Calculated properties

threefold-coordinated Si atom with one dangling bond and three Si neighbours, near the interface between Al$_2$O$_3$ and Si(001), 0.5 Å into the Si from interface 2, the lower (001) face of Si against Al2O3, total charge 0, reaction: Si-H + H2O → Si-OH + H2 / r2SCAN + transition-state theory with a kT/h prefactor (remark: one path at one site in one model; not checked against measurements) / log10 k$_r$ (s⁻¹, ZPE-corrected, T = 125 °C): -14.2 / log10 k$_r$ (s⁻¹, ZPE-corrected, T = 400 °C): -2.9
oxygen monovacancy in the near-interface region of HfO$_2$/SiO$_2$ on (001) Si$_{0.75}$Ge$_{0.25}$ under Si-matched in-plane strain, 2.6 Å into the amorphous SiO2 from interface 1, the upper (001) face of Si0.75Ge0.25 against SiO2, total charge 0, reaction: among the atoms of Si-Si + HF, a step that breaks F-H and forms Hf-O, O-Hf, Si-H and Si-F / r2SCAN + transition-state theory with a kT/h prefactor (remark: one path at one site in one model; a more direct path may be much lower; not checked against measurements) / log10 k$_r$ (s⁻¹, ZPE-corrected, T = 125 °C): -42.0 / log10 k$_r$ (s⁻¹, ZPE-corrected, T = 400 °C): -19.3
regular O site near the HfO$_2$/Si(001) interface, 1.2 Å into the amorphous HfO2 from interface 2, the lower (001) face of Si against HfO2, total charge +1, reaction: H in a bond of the channel → H on the interface's O / HSE06 + transition-state theory with a kT/h prefactor (remark: one path at one site in one model; not checked against measurements) / log10 k$_r$ (s⁻¹, ZPE-corrected, T = 125 °C): -8.8 / log10 k$_r$ (s⁻¹, ZPE-corrected, T = 400 °C): 0.3
near-interface As dangling bond in Al$_2$O$_3$/In$_{0.5}$Ga$_{0.5}$As(110) with two As-Ga back bonds and one As-In back bond, 1.0 Å into the In0.5Ga0.5As from interface 1, the upper (110) face of In0.5Ga0.5As against Al2O3, total charge 0, reaction: among the atoms of As• + HF, a step that breaks As-H and forms As-H / HISS + transition-state theory with a kT/h prefactor (remark: one path at one site in one model; a more direct path may be much lower; not checked against measurements) / log10 k$_r$ (s⁻¹, ZPE-corrected, T = 125 °C): -17.3 / log10 k$_r$ (s⁻¹, ZPE-corrected, T = 400 °C): -4.7
interface between SiO$_2$ and Si(110), Si dangling bond (backed by three Si, a centre of the Pb family) near the interface, 0.9 Å into the Si from interface 1, total charge 0, reaction: Si• + NH3 → Si-NH2 + H / HSE06 + transition-state theory with a kT/h prefactor (remark: one path at one site in one model; the bonds that change differ from those named; the released atom ends up bonded, not free; the products have a lower arrangement; not checked against measurements) / log10 k$_r$ (s⁻¹, ZPE-corrected, T = 125 °C): 10.8 / log10 k$_r$ (s⁻¹, ZPE-corrected, T = 400 °C): 11.9
V_O near an interface of the La-doped HfO$_2$/SiO$_2$/Si(001) stack, 0.3 Å into the amorphous SiO2 from interface 3, the second interface of SiO2 with HfO2, total charge 0, reaction: the O vacancy + H2 → 2 H on its cations / r2SCAN + transition-state theory with a kT/h prefactor (remark: one path at one site in one model; not checked against measurements) / log10 k$_r$ (s⁻¹, ZPE-corrected, T = 125 °C): -2.5 / log10 k$_r$ (s⁻¹, ZPE-corrected, T = 400 °C): 4.0
regular O atom near the interface of SiO2 on Si0.75Ge0.25(001) strained to Si, 0.5 Å into the amorphous SiO2 from interface 1, total charge +1, reaction: H in a bond of the channel → H on the interface's O / HISS + transition-state theory with a kT/h prefactor (remark: one path at one site in one model; not checked against measurements) / log10 k$_r$ (s⁻¹, ZPE-corrected, T = 125 °C): -3.5 / log10 k$_r$ (s⁻¹, ZPE-corrected, T = 400 °C): 3.4